Ca4TaN4 (P-1)
functional: r2SCAN
net magnetization: 0.00 μB per atom